Simulation summary

Task: estimate the DFT-HSE06 result for antimony sulfide (space group R$\bar{3}$c, #167) (at 0.5 GPa).
Answer: absorption edge at α = 10 μm⁻¹ 2.475 eV, reflectance at 589 nm 29.76 %, index of refraction n for 589 nm light 3.400, extinction coefficient κ (λ = 589 nm) 0.036, index of refraction n for 193 nm light 1.691 and extinction coefficient κ (λ = 193 nm) 2.229
Experiment gives Sb2S3 (Pnma) at ambient pressure a refractive index of 3.308 (at 1550 nm, crystalline state, ellipsometry).

Task: estimate the HSE06+D3 result for CH$_3$SiNO (space group Pnma, #62) ((001) biaxial strain, ε = +2%).
Answer: longest N–X distance (X = first-shell neighbor) 1.192 Å and strain perpendicular to the (001) plane -2.677 %

Task: estimate the DFT-HSE06 result for InGa$_3$SbAs$_3$ (space group P1, #1) (in the InAl$_3$SbAs$_3$ lattice).
Answer: calculated VBM–CBM gap 0.62 eV

Q: What does DFT (LDA) give for Mo2SnS2Se4 (space group P3m1) (remark: doubtful: it includes the strain energy of another functional's geometry)?
A: The formation enthalpy is -0.47 eV per atom.

Task: estimate the DFT-PBEsol result for Co$_7$Pt (space group Fm$\bar{3}$m, #225) ((001) biaxial strain, ε = +1%).
Answer: N(E) within ~0.2 eV of E$_F$ 1.170 states/eV per atom, degree of spin polarisation around E$_F$ -73.74 %, largest on-site spin moment 1.814 μB and average in-plane stress (σ$_{xx}$ + σ$_{yy}$)/2 (tensile > 0) 2.918 GPa

Q: What does RS-DDH give for SrPbBi$_4$O$_8$ (space group Cm, #8)?
A: The calculated minimum direct energy gap is 3.524 eV.

Task: estimate the PET-OMat-S (machine-learned potential) result for CaLaPt2Ni6B2 (space group P6/mmm).
Answer: polycrystalline shear modulus in the Voigt-Reuss-Hill approximation 59.56 GPa, VRH-averaged elastic modulus E 157.6 GPa, elastic tensor component C$_{11}$ 221.9 GPa, elastic tensor component C$_{12}$ 112.1 GPa, elastic tensor component C$_{13}$ 99.72 GPa and elastic tensor component C$_{33}$ 273.3 GPa

Q: What does DFT-r2SCAN give for Ru3Pt2Ag (space group Cm) (-1% biaxial strain in the (001) plane)?
A: The V/N is 14.5 Å3/atom.